With r2SCAN+rVV10, we obtain for the etch step *IrF3 + *F → IrF4(g) (the Ir is an adatom, and takes F from the terrace) on F-covered Ir(111) (8.8 F atoms per nm² on the terrace) (1.02 nm² slab cell) a Ir-F distance at the transition state (a bond that the reaction forms) of 2.39 Å, a Ir-F distance at the transition state (a bond that the reaction breaks) of 2.77 Å and a lower bound on the transition state's imaginary frequency of 119 cm-1.